First-principles data

r2SCAN+rVV10 run on freestanding ZrO2 membrane with (100) faces and 8 cation layers, derived from the cubic Fm-3m polymorph, adsorbate-free, no symmetry breaking allowed (remark: not checked against measurements; keeps its phase only while its symmetry is held) finished: effective coordination number in cation layer 1 (counted from the surface, mean of both faces) = 5.3, effective coordination number in cation layer 2 (counted from the surface, mean of both faces) = 7.8, effective coordination number in cation layer 3 (counted from the surface, mean of both faces) = 7.9, effective coordination number in cation layer 4 (counted from the surface, mean of both faces) = 8.0
r2SCAN+rVV10 run on free-standing (111) slab of polar orthorhombic (Pca21) Hf0.5Zr0.5O2 with 5 cation layers, c as the polar axis, Hf layers alternating with Zr layers, each surface carrying 3 adsorbed NH3 per 45 Å² (remark: not checked against measurements) finished: effective coordination number in cation layer 1 (counted from the polarization's positive face) = 6.3, effective coordination number in cation layer 2 (counted from the polarization's positive face) = 6.7, effective coordination number in cation layer 3 (counted from the polarization's positive face) = 6.6, effective coordination number in cation layer 4 (counted from the polarization's positive face) = 6.6, effective coordination number in cation layer 5 (counted from the polarization's positive face) = 6.5
r2SCAN+rVV10 run on slab model of the antipolar orthorhombic Pbca HfO2 (210) surface (free-standing, 3 cation layers), hkl relative to a 10.0 Å × 5.2 Å × 5.0 Å cell, unpassivated (remark: not checked against measurements; it may have no barrier to the lower form; only metastable) finished: effective coordination number in cation layer 1 (counted from the face with the higher vacuum level) = 4.6, effective coordination number in cation layer 2 (counted from the face with the higher vacuum level) = 6.6, effective coordination number in cation layer 3 (counted from the face with the higher vacuum level) = 5.3